First-principles data

crystal	symmetry	system	functional	remark	result
InAl3S4	P63mc	+2% biaxial strain in the (0001) plane	rev-vdW-DF2	-	calculated bandgap 1.20 eV
HfZr$_{4}$Hg intermetallic	#123	same cell size and shape as HfZr$_{4}$Zn	PET-OMat-S (machine-learned potential)	-	isotropic shear modulus μ (Hill approximation) 39.05 GPa; Hill-averaged Young's modulus 104.6 GPa; elastic stiffness constant C$_{11}$ 154.7 GPa; elastic stiffness constant C$_{12}$ 62.13 GPa; elastic stiffness constant C$_{13}$ 102.3 GPa; elastic stiffness constant C$_{33}$ 143.5 GPa
Sc4Ta2O11	P-1	-	r²SCAN	-	mean atomic volume 11.2 Å^3/atom
Cr$_{2}$NiIr$_{5}$ intermetallic	#139	-	PBEsol	-	enthalpy of formation -0.14 eV atom⁻¹
SrZrBiSbO$_{8}$	#8	-	vdW-DF3-opt1	-	calculated minimum direct band gap 0.505 eV
Co$_{2}$Pb$_{3}$ intermetallic	#164	-	r²SCAN	-	enthalpy of formation 0.48 eV atom⁻¹
C$_{2}$H$_{6}$N$_{10}$S$_{2}$	#2	-	r2SCAN+D3(BJ)	-	lowest zone-center optical phonon frequency (negative if imaginary) 94.72 cm⁻¹
iron arsenide (Fe$_{3}$As)	#221	-	r2SCAN+SOC	-	total magnetic moment per atom 2.14 Bohr magnetons per atom
Sr2AgHgBi2	P3m1	-0.75% biaxial strain in the (0001) plane	r²SCAN	-	unit-cell parameter a 4.880 Å; cell parameter along the c axis 18.32 Å; theoretical density 7.922 g cm⁻³; average nearest-neighbour interatomic distance 3.082 Å; distance from silver to the closest atom in its first coordination shell 2.819 Å; maximum distance from Ag to its first-shell neighbors 2.823 Å
V$_{6}$C$_{3}$O	#146	-	GFN1-xTB (tight binding)	-	lowest zone-center optical phonon frequency (negative if imaginary) 137.1 cm⁻¹
Ba2CaUO6	Fm-3m	-	r²SCAN	doubtful	hole effective mass m$_{h}$* harmonically averaged over directions 1.801 m_0
titanium nickel silicide (TiNi$_{6}$Si)	#123	-	r²SCAN	-	mean atomic volume 10.9 Å^3/atom
PdSn$_{4}$ intermetallic	#68	uniaxial [100] strain of +1%	AM05	doubtful	electronic DOS in a window of about ±0.2 eV centered on the Fermi energy 0.416 states/eV per atom
CO2	P42/mnm	at 4 GPa	HISS	-	calculated minimum direct band gap 10.34 eV; hole effective mass m$_{h}$* harmonically averaged over directions 2.092 m_0
lanthanum nickel oxide (La$_{4}$NiO$_{8}$)	#65	+1.5% [010]/[001] shear strain	PBEsol	-	strain energy -3.758 meV/atom; shearing stress 1.087 GPa
Mn$_{5}$ZnGa$_{4}$ intermetallic	#123	ε$_{biax}$ = +2.4% in the (001) plane	PBEsol	doubtful	strain energy 7.978 meV/atom